Computed values

Calculations on the removal of one surface atom as SiCl2(g) on partially Cl-substituted Si(111):H (one H per top Si atom, 2.6 H nm⁻² exchanged for Cl) (1.15 nm² cell) with rev-vdW-DF2//r2SCAN+rVV10 (remark: not checked against measurements; an upper bound) yield a removal energy of the most easily removed site found, with surface species providing any ligands of 6.15 eV.

Calculations on Al(Me-amd)(C2H5)2 adsorbed on Al-terminated RuAl(100) (Me-amd: N,N'-dimethylacetamidinate) with rev-vdW-DF2 yield a change in zero-point vibrational energy (ZPVE) upon adsorption of 0.06 eV, a Bader charge on the adsorbate (net) of -0.55 e, a ΔWF on adsorption, 1.61 nm² per adsorbate of -0.64 eV and a highest adsorbate normal-mode frequency (harmonic approximation) of 3071 cm⁻¹.

Calculations on the reaction WF₆* + SiCl₃* → WF₅* + SiCl₃F* on the Si-terminated tetragonal WSi₂(112) surface with rev-vdW-DF2 (remark: a much lower path may exist; further bonds break past the saddle) yield a W-F bond length in the transition state (breaking bond) of 1.91 angstrom, a forming F-Si bond distance at the TS of 3.21 angstrom, an imaginary frequency of the transition state (magnitude, rigid slab) of 39 cm⁻¹, a net QTAIM charge on the adsorbate in the transition state of -0.87 e and a zero-point energy contribution to the forward activation barrier of 0.01 eV.

With HSE06 on r2SCAN geometries, we obtain for an In atom (bonded to 6 O; 3.39 Å from the defect) at interstitial H (charge -1; as a hydroxyl; nearest metals In at 2.7 Å, In at 2.8 Å, In at 2.9 Å, Ga at 2.9 Å and Ga at 2.9 Å) in amorphous In-Ga-Zn oxide (In:Ga:Zn = 2:1:1) (remark: such values missed their lab check, which had only other elements; a learned potential made the glass; metals trap two of the electrons, and in HSE06 such forms are almost never as stable as charge +1; includes a lasting rearrangement of the glass; the sign means little, as η is near 1) a ¹¹⁵In quadrupole coupling C_Q (eQV_zz/h) of -161 MHz.

With HSE06 + a hydrogenic model with r2SCAN's band mass, we obtain for F on the O site (FO) in cassiterite (SnO₂) (remark: the host's gap may be too narrow; this method missed its lab check) a (+/0) thermodynamic transition level above the valence band edge of 2.84 eV and a (+/0) thermodynamic transition level below the conduction band edge of 0.03 eV.

With r²SCAN, we obtain for an O atom (bonded to 4 Zn; 3.96 Å from the defect) at interstitial H (charge +1; as a hydroxyl; nearest metals Zn at 2.4 Å, Zn at 2.6 Å, Zn at 2.6 Å, Zn at 2.6 Å and Zn at 2.7 Å) in amorphous GaZnO_x (Ga/Zn = 1/5) (remark: such values missed their lab check; a learned potential made the glass) an electric quadrupole coupling constant C_Q of the O-17 nucleus of 1.56 MHz and an electric field gradient asymmetry parameter of 0.18.

Calculations on Cu solutes at the coherent Σ3 (112) twin, tilt axis [11̄0], in bcc Mo (1.37 solute atoms per nm²) with RPBE (remark: the same calculation in r2SCAN missed its lab check) yield a most negative segregation energy among the sites, from the most stable site in bulk Mo (negative = attractive) of -0.28 eV.

Calculations on gaseous TaHCl2 (name: dichlorohydridotantalum) with ωB97M-V//ωB97X-D3(BJ) (remark: the singlet is spin-contaminated, so the true gap is probably about twice this) yield a singlet–triplet electronic energy gap (E_S − E_T) of 0.19 eV.

With transition-state theory on optB88-vdW//r2SCAN+rVV10, we obtain for RuO4 adsorbed on amorphous Si3N4 with 4.3 NH2 and 4.3 NH per nm² (1.16 nm² cell, gas at 10 Pa) (remark: not checked against measurements; an electron probably moves on adsorption; its electronic state is in doubt; one patch of a glass that a learned potential made; the slab has a lower form) a log10 θ_mol,eq (fractional, non-reactive) at 250 °C of -6.1.

Calculations on the coincidence interface of Ru(0001) with Al-terminated α-Al2O3(0001) (matched at 3:1 surface cells, rotated by 30°, Al2O3 strained by -1.6% and -1.6%) with PBEsol (remark: the same calculation in r2SCAN missed its lab check; an idealized interface) yield a work of adhesion of 1.58 J/m2.

Calculations on Al-doped polar orthorhombic ZrO₂ (Pca2₁) with Al on 6.25% of cation sites and charge-compensating vacancies on 1.56% of O sites (stress-free, one quasi-random Zr30Al2O63 cell, single domain, axis 1 the long one and 3 along the polarization as counted from fluorite) with HSE06 (remark: not checked against measurements; functionals disagree widely) yield a stress-form piezoelectric constant (e33) of -0.94 C/m².

Calculations on the N_O defect in a-In-Ga-Zn-O with a cation ratio of In:Ga:Zn = 5:1:6 (charge -1, as a nitride ion, with N bonded to Zn at 1.90 Å, Zn at 1.94 Å, Zn at 1.97 Å, In at 2.10 Å) with r²SCAN (remark: a learned potential made the glass) yield a maximum harmonic wavenumber ν̃_max of the defect atoms, host held fixed of 660 cm⁻¹ and a Bader partial charge on that nitrogen of -1.50 e.

Calculations on an ordered monolayer of the thiol C12H26S (R-SH → RS* + ½ H2, R = dodecyl) on pristine Ag(111) (3.97 molecules per nm², 2 per cell) with rev-vdW-DF2 (remark: this kind of calculation missed its lab check; without the metal adatoms that real thiolates bind) yield a monolayer thickness d between the uppermost atoms of the uncoated substrate and of the molecules, neglecting H of 12.3 angstrom.

Calculations on an O atom (bonded to 2 Si at 1.66 to 1.87 Å with an angle of 118°; 2.8 Å from the defect's centre; 1.3 Å into the amorphous SiO2 from the Si/SiO2 interface at the channel's upper face) at a Si dangling bond (backed by three Si) (charge -1; 0.5 Å into the Si from the Si/SiO2 interface at the channel's upper face) in a stack of HfO₂/nitrided SiO₂/Si(001) with HSE06 ΔSCF (remark: atoms' shifts narrowly missed their lab check; one small model of the interface) yield an O 1s chemical shift relative to the same atom in the absence of the defect of -1.91 eV.

Calculations on self-trapped holes (a peroxide at charge +2) in amorphous In-Zn oxide (In:Zn = 1:1) (on atoms within a few Å of an O site at the top of the valence band, originally bonded to Zn at 1.90 Å, Zn at 1.92 Å, In at 2.13 Å) with r²SCAN (remark: a learned potential made the glass; not checked against measurements, and a related check on crystals missed; one site in one model; includes a lasting rearrangement of the glass; the holes would rather be in the valence band) yield a (2+/0) thermodynamic transition level below the conduction band edge of 1.07 eV and a (2+/0) thermodynamic transition level above the valence band edge of -0.20 eV.

With r2SCAN ΔSCF on r2SCAN+rVV10 geometries, we obtain for a surface N atom (bonded to H and 3 Ti; level with the surface's top heavy atom; one of 12 alike) of TiN(111) slab capped by a complete layer of NH in place of the next N plane (remark: its lab check passed, but had no case like this; an idealized termination) a BE(N 1s) relative to the Fermi edge with single-line experimental calibration of 396.56 eV, a N 1s relative binding energy (substrate line set to zero) of -0.66 eV, an initial-state term of ΔE_B(N 1s) relative to the substrate line of -1.14 eV and a ΔBE_final(N 1s) vs. substrate peak of 0.48 eV.

With PBE0-D3(BJ)//ωB97X-D3(BJ), we obtain for the gas-phase dissociative ionization e⁻ + SiH2(iPr) → SiH2⁺ + iPr + 2 e⁻ (remark: not checked against measurements) a thermodynamic energy threshold E_thr at 0 K of 11.48 eV.

With ωB97M-V/SMD//B3LYP-D4 with no outer waters and a literature proton hydration energy, we obtain for the acid dissociation [Nb(C₆H₆O₇)(OH)₃] ⇌ [Nb(C₆H₅O₇)(OH)₃]⁻ + H⁺ in water (ligand, in any protonation state: citrate) (remark: this method missed its lab check; the method's mean absolute error on like measurements is 4.1 log units) a pK_a at 25 °C of -2.5 and a standard-state reaction Gibbs free energy (25 °C) of -14.4 kJ/mol.

With PBE0-D3(BJ)//ωB97X-D3(BJ), we obtain for gaseous MoO2Cl(OiPr) (name: chloro(isopropoxo)dioxomolybdenum) (remark: not checked against measurements; the ion is at best metastable) an AIE of 10.10 eV.

Calculations on the isolated neutral Na–Cs diatomic system (lowest electronic state found, relative to the separate atoms) with scalar-relativistic LDA (remark: not checked against measurements) yield an E_int at R = 2 Å of 3.653 eV, an E_int at R = 2.2 Å of 1.822 eV, an E_int at R = 2.4 Å of 0.817 eV, an E_int at R = 2.6 Å of 0.214 eV, an E_int at R = 2.8 Å of -0.175 eV and an E_int at R = 3 Å of -0.432 eV.

With r2SCAN with semicore states, we obtain for a Ga atom (bonded to 4 O at 1.81 to 1.86 Å) in amorphous InGaO_x (In/Ga = 1/2) (defect-free, quenched sample 2) (remark: such values missed their lab check; a learned potential made the glass) a ⁷¹Ga quadrupole coupling C_Q (eQV_zz/h) of 12.0 MHz.

With PBEsol, we obtain for HfO₂ with the monoclinic P21/c crystal structure (clamped to the polar phase's (101) plane at +1% biaxial strain, in its own lowest orientation) (remark: not checked against measurements; the monoclinic phase is strongly distorted) an ε_∞ (mean) of 4.89.

Calculations on an O atom (bonded to 1 In, 1 Ga and 2 Zn; 2.70 Å from the defect) at interstitial H (charge +1; as a hydroxyl; nearest metals Zn at 2.2 Å, Zn at 2.4 Å, Zn at 2.5 Å, Ga at 2.5 Å and In at 2.7 Å) in a-InGaZnO (In:Ga:Zn = 1:1:2) with r²SCAN (remark: not checked against measurements; a learned potential made the glass; without the cell's charged background, about 0.2 eV higher per unit of positive charge; with the core hole its sign may differ) yield an initial-state chemical shift of the O 1s binding energy from its mean in the defect-free film of 0.34 eV and a defect-induced initial-state shift in the O 1s binding energy of the same atom of 0.27 eV.

Calculations on 4H-SiC (P63mc) with N on 2.08% of the C sites (1.0×10²¹ cm⁻³) (periodic array of neutral dopants, site beside 4 Si (quasi-cubic), at the undoped r2SCAN lattice, site symmetry 3m, no spin-orbit coupling) with TASK on r2SCAN geometries (remark: not checked against measurements; another form is close in energy, and other methods may prefer it) yield a Fermi level relative to the conduction band minimum in the rigid-band model of the undoped host with the same number of electrons of 0.380 eV and a rigid-band density of states at the Fermi level of the undoped host at the same electron concentration of 6.1e+21 per eV per cm³.

With r²SCAN, we obtain for an O atom (bonded to 3 In and 1 Zn; to 3 In and 2 Zn without the defect; 2.49 Å from the defect) at interstitial H (charge -1; as H on metal; nearest metals Zn at 1.7 Å, Zn at 1.9 Å, In at 2.5 Å, Zn at 2.6 Å and Zn at 2.7 Å) in amorphous InZnO_x (In/Zn = 1/5) (remark: not checked against measurements; a learned potential made the glass; usually not the lowest form at this charge; without the cell's charged background, about 0.2 eV higher per unit of positive charge; with the core hole its sign may differ) an initial-state chemical shift of the O 1s binding energy from its mean in the defect-free film of -0.63 eV and a defect-induced initial-state shift in the O 1s binding energy of the same atom of -0.34 eV.

With r2SCAN+rVV10, we obtain for one He atom in compacted SiO₂ glass (at one cell's lowest site, centred 3.01 Å from the nearest atom of the undisturbed glass, closest contact He to O 3.01 Å, at rest) (remark: the glass is a bond-switching model) a harmonic vibrational frequency of the guest's highest mode with the glass atoms frozen of 120 cm⁻¹, a 2nd highest harmonic vibrational wavenumber of the guest in the rigid glass of 100 cm⁻¹ and a harmonic wavenumber ν̃ of the 3rd highest guest mode in a rigid glass matrix of 60 cm⁻¹.

With transition-state theory on rev-vdW-DF2//r2SCAN+rVV10, we obtain for the reaction O-H* + GaMe3 → O-GaMe2* + CH4 (first ligand exchange) on hydroxylated wz-ZnO(0001) with 5.6 bridging OH per nm² (1.08 nm² cell) (remark: r2SCAN+rVV10 missed its lab check on barriers; a more strongly bound state lies off this path; the polar slab has an unscreened field) a log10(k/s⁻¹) from the adsorbed state at 100 °C of 1.3, a log10(k/s⁻¹) from the adsorbed state at 200 °C of 3.6, a log10(k/s⁻¹) from the adsorbed state at 300 °C of 5.2 and a log10(k/s⁻¹) from the adsorbed state at 400 °C of 6.3.

Calculations on Al(CH₃)₂ surface species on an Al₃Ta(110) slab with aluminum termination with optB88-vdW//rev-vdW-DF2 (remark: the same calculation in rev-vdW-DF2 missed its lab check) yield a formation energy relative to Al(s), CH₄(g) and H₂(g) of 0.55 eV.

With r2SCAN+rVV10, we obtain for MoS₂ (5 ML, layer sequence AbA BcB AbA BcB AbA) (sites lettered from the bottom, anions in capitals) (remark: not checked against measurements) a calculated VBM–CBM gap of 1.10 eV.

With optB88-vdW//rev-vdW-DF2, we obtain for Ir(hfac)(CO) adsorbed on Ir(211) (hfac: hexafluoroacetylacetonate) (remark: the same calculation in rev-vdW-DF2 missed its lab check) a formation energy relative to Ir(s), CH₄(g), H₂O(g), HF(g) and H₂(g) of 8.51 eV.

Calculations on vanadium on the Al site in AlAs (neutral, 2 unpaired electrons) with HSE06 yield a V self-force constant (same in all directions) of 11.4 eV/Å².

Calculations on a Si atom (bonded to H, and to 3 Ru of the surface) of intact adsorbed SiH2 on pristine Ru(0001) (coverage 0.99 per nm²) with r2SCAN+rVV10 (remark: partly dissociated, with a bond stretched by over 18%; at best metastable, as a reacted form is lower) yield a Si–H bond length of 1.49 angstrom, a minimum Si–Ru bond distance to the substrate of 2.36 angstrom, a maximum Si–Ru bond distance to the substrate of 2.39 angstrom and a height along the surface normal, measured from the adsorbate-free slab's topmost heavy atom of 1.8 angstrom.